Calculated properties

Compound & Space group & System & Method & Remark & Result \\
\hline
gas-phase dissociative electron attachment e⁻ + NiF(dmamp) → Ni(dmamp)⁻ + F & - & dmamp: 1-dimethylamino-2-methyl-2-propoxo & B2GP-PLYP-D3(BJ)//ωB97X-D3(BJ) & not checked against measurements; a ground state's spin is unsure; an electronic state is unsure & E$_{th}$ (thermochemical, 0 K) 5.45 eV \\
ordered Hf$_{0.5}$Zr$_{0.5}$O$_{2}$ & Pc, no. 7 & Cu substituting for Hf, polar orthorhombic phase, Hf and Zr in alternate (001) planes, charge -1, spin 1, about C1 symmetry, nucleus: Hf with 7 O at 2.03 to 2.32 Å, 3.71 Å from the atom with the most spin & PBEsol on HSE06 geometries & hardly checked against measurements for such a metal; the isotropic part lacks core polarization & Hf-177 isotropic HFCC 2.77 MHz; axial part (A∥ − A$_{iso}$)/2 of the ¹⁷⁷Hf hyperfine tensor 0.76 MHz \\